Simulation summary

Calculations on an O atom (bonded to 1 In and 2 Ga; to 2 In and 2 Ga without the defect; 2.48 Å from the defect) at interstitial H (charge -1; as a hydroxyl; nearest metals Ga at 2.4 Å, In at 2.4 Å, Ga at 2.5 Å, Zn at 2.6 Å and Ga at 2.7 Å) in amorphous oxide with a metal composition of In:Ga:Zn = 1:4:1 with r²SCAN (remark: not checked against measurements; a learned potential made the glass; metals trap two of the electrons, and in HSE06 such forms are almost never as stable as charge +1; without the cell's charged background, about 0.2 eV higher per unit of positive charge; with the core hole its sign may differ) yield a ΔE_B(O 1s, initial state) with respect to the pristine-film O average of -0.23 eV and a ΔE_B(O 1s, initial state) with respect to the same site in the defect-free cell of -0.30 eV.
With r²SCAN, we obtain for an O atom (bonded to 3 Ga and 1 Zn; 2.79 Å from the defect) at an O vacancy holding one H (charge +1; as H on metal; the missing O was bonded to 3 Ga and 1 Zn; nearest metals Ga at 1.7 Å, Ga at 2.1 Å, Ga at 2.3 Å, Zn at 2.8 Å and Ga at 3.5 Å) in amorphous oxide of Ga and Zn in the atomic ratio 5:1 (remark: not checked against measurements; a learned potential made the glass; without the cell's charged background, about 0.2 eV higher per unit of positive charge; with the core hole its sign may differ) a ΔE_B(O 1s, initial state) with respect to the pristine-film O average of 0.40 eV and a ΔE_B(O 1s, initial state) with respect to the same site in the defect-free cell of 0.33 eV.
Calculations on an O atom (neighbours Ga at 1.79 Å (which has 4 O), Ga at 1.82 Å (4 O), Zn at 2.10 Å (5 O); 3.01 Å from the defect) at an O vacancy (charge +2; the missing O was bonded to 3 Ga; nearest metals Ga at 2.0 Å, Ga at 2.5 Å, Ga at 3.1 Å, Ga at 3.5 Å and Ga at 3.5 Å) in amorphous oxide of Ga and Zn in the atomic ratio 2:1 with r²SCAN (remark: not checked against measurements; a learned potential made the glass; without the cell's charged background, about 0.2 eV higher per unit of positive charge; with the core hole its sign may differ) yield a ΔE_B(O 1s, initial state) with respect to the pristine-film O average of -0.20 eV and a ΔE_B(O 1s, initial state) with respect to the same site in the defect-free cell of -0.31 eV.
Calculations on an O atom (bonded to 1 In and 2 Ga; 2.86 Å from the defect) at an O vacancy (charge 0; the missing O was bonded to 3 Ga; nearest metals Ga at 1.9 Å, Ga at 2.2 Å, Ga at 2.4 Å, Ga at 2.6 Å and Ga at 3.9 Å) in amorphous oxide of In and Ga in the atomic ratio 1:5 with r²SCAN (remark: not checked against measurements; a learned potential made the glass; with the core hole its sign may differ) yield a ΔE_B(O 1s, initial state) with respect to the pristine-film O average of -0.01 eV and a ΔE_B(O 1s, initial state) with respect to the same site in the defect-free cell of 0.49 eV.
Calculations on an O atom (bonded to 2 Ga and 1 Zn; 3.51 Å from the defect) at interstitial H (charge -1; as a hydroxyl; nearest metals Zn at 2.4 Å, Zn at 2.5 Å, Ga at 2.6 Å, Ga at 2.8 Å and Zn at 3.0 Å) in amorphous Ga-Zn oxide (Ga:Zn = 1:1) with r²SCAN (remark: not checked against measurements; a learned potential made the glass; metals trap two of the electrons; includes a lasting rearrangement of the glass; without the cell's charged background, about 0.2 eV higher per unit of positive charge; with the core hole its sign may differ) yield a ΔE_B(O 1s, initial state) with respect to the pristine-film O average of -0.08 eV and a ΔE_B(O 1s, initial state) with respect to the same site in the defect-free cell of -0.19 eV.
With r²SCAN, we obtain for an O atom (bonded to 2 In and 1 Zn; 3.80 Å from the defect) at an O vacancy (charge 0; the missing O was bonded to 2 In and 2 Zn; nearest metals Zn at 1.4 Å, In at 1.8 Å, Zn at 2.3 Å, In at 3.1 Å and Zn at 3.2 Å) in amorphous oxide with a metal composition of In:Ga:Zn = 1:3:2 (remark: not checked against measurements; a learned potential made the glass; with the core hole its sign may differ) a ΔE_B(O 1s, initial state) with respect to the pristine-film O average of -0.07 eV and a ΔE_B(O 1s, initial state) with respect to the same site in the defect-free cell of 0.27 eV.
With r²SCAN, we obtain for an O atom (bonded to 1 In, 1 Ga and 2 Zn; 3.31 Å from the defect) at interstitial H (charge -1; as a hydroxyl; nearest metals Ga at 2.5 Å, In at 2.7 Å, In at 3.0 Å, Ga at 3.1 Å and Zn at 3.1 Å) in amorphous oxide with a metal composition of In:Ga:Zn = 1:2:1 (remark: not checked against measurements; a learned potential made the glass; it may ionize in a larger cell; metals trap two of the electrons, and in HSE06 such forms are almost never as stable as charge +1; without the cell's charged background, about 0.2 eV higher per unit of positive charge; with the core hole its sign may differ) a ΔE_B(O 1s, initial state) with respect to the pristine-film O average of 0.14 eV and a ΔE_B(O 1s, initial state) with respect to the same site in the defect-free cell of -0.05 eV.
With r²SCAN, we obtain for an O atom (neighbours In at 2.08 Å (which has 5 O), In at 2.12 Å (5 O), In at 2.21 Å (6 O), Zn at 2.25 Å (5 O); 3.72 Å from the defect) at an O vacancy holding two H (charge 0; as two H on metals; the missing O was bonded to 3 In; nearest metals In at 1.8 Å, In at 2.3 Å, In at 2.4 Å, In at 3.1 Å and In at 3.3 Å) in amorphous oxide of In and Zn in the atomic ratio 5:1 (remark: not checked against measurements; a learned potential made the glass; with the core hole its sign may differ) a ΔE_B(O 1s, initial state) with respect to the pristine-film O average of -0.23 eV and a ΔE_B(O 1s, initial state) with respect to the same site in the defect-free cell of -0.45 eV.
With r²SCAN, we obtain for an O atom (bonded to 1 In and 2 Ga; 3.19 Å from the defect) at an O vacancy (charge 0; the missing O was bonded to 2 Ga; nearest metals Ga at 1.6 Å, Ga at 1.7 Å, Ga at 2.6 Å, In at 3.3 Å and In at 3.5 Å) in amorphous oxide of In and Ga in the atomic ratio 1:2 (remark: not checked against measurements; a learned potential made the glass; with the core hole its sign may differ) a ΔE_B(O 1s, initial state) with respect to the pristine-film O average of 0.52 eV and a ΔE_B(O 1s, initial state) with respect to the same site in the defect-free cell of 0.05 eV.
Calculations on an O atom (bonded to 3 In; 3.23 Å from the defect) at an O vacancy with one H 2.6 Å away (charge -1; as H on metal; the missing O was bonded to 3 In and 1 Ga; the metals nearest to the vacant site are In at 1.7 Å, Ga at 2.2 Å, In at 2.2 Å, Ga at 2.5 Å and Ga at 3.5 Å) in amorphous In-Ga oxide (In:Ga = 2:1) with r²SCAN (remark: not checked against measurements; a learned potential made the glass; metals trap two of the electrons, and in HSE06 such forms are almost never as stable as charge +1; without the cell's charged background, about 0.2 eV higher per unit of positive charge; with the core hole its sign may differ) yield a ΔE_B(O 1s, initial state) with respect to the pristine-film O average of 0.11 eV and a ΔE_B(O 1s, initial state) with respect to the same site in the defect-free cell of -0.01 eV.
Calculations on an O atom (bonded to 2 Ga and 1 Zn; 2.94 Å from the defect) at an O vacancy holding one H (charge -1; as H on metal; the missing O was bonded to 3 In and 1 Ga; nearest metals Ga at 2.0 Å, In at 2.3 Å, In at 2.3 Å, In at 2.4 Å and Ga at 2.8 Å) in amorphous oxide with a metal composition of In:Ga:Zn = 2:3:1 with r²SCAN (remark: not checked against measurements; a learned potential made the glass; it may ionize in a larger cell; metals trap two of the electrons, and in HSE06 such forms are almost never as stable as charge +1; includes a lasting rearrangement of the glass; without the cell's charged background, about 0.2 eV higher per unit of positive charge; with the core hole its sign may differ) yield a ΔE_B(O 1s, initial state) with respect to the pristine-film O average of -0.23 eV and a ΔE_B(O 1s, initial state) with respect to the same site in the defect-free cell of -0.05 eV.
With r²SCAN, we obtain for an O atom (bonded to 2 In and 2 Zn; 4.00 Å from the defect) at an O vacancy holding one H (charge -1; as H on metal; the missing O was bonded to 1 Ga and 2 Zn; nearest metals Ga at 1.6 Å, Zn at 1.7 Å, Zn at 2.3 Å, Zn at 3.1 Å and Zn at 3.2 Å) in amorphous oxide with a metal composition of In:Ga:Zn = 1:1:4 (remark: not checked against measurements; a learned potential made the glass; metals trap two of the electrons, and in HSE06 such forms are almost never as stable as charge +1; without the cell's charged background, about 0.2 eV higher per unit of positive charge; with the core hole its sign may differ) a ΔE_B(O 1s, initial state) with respect to the pristine-film O average of -0.23 eV and a ΔE_B(O 1s, initial state) with respect to the same site in the defect-free cell of -0.02 eV.